Simulation summary

Compound & Space group & System & Functional & Remark & Result \\
\hline
CdCs2SbH & P21/m, monoclinic & - & r2SCAN & - & density 4.269 g/cm³; mean distance to the nearest neighbour 2.636 Å; lattice constant a 7.969 Å; lattice constant b 4.806 Å; lattice constant c 10.77 Å; β of the conventional cell 109.1 ° \\
Sc2S3 & Fddd, orthorhombic & -1.2% biaxial strain in the (001) plane & PBEsol & doubtful & mean electron mass 0.39 electron masses \\